Crystal & Symmetry & Theory & Hyperbolic window width [eV] & Mean imaginary part of the interband dielectric function from 800 to 2500 nm \\
\hline
Zr4RhPd & P4/mcc & r²SCAN & 0.00 & 56 \\
AlCu$_{4}$Y$_{5}$ & P4/mmm & r²SCAN & 0.00 & 33 \\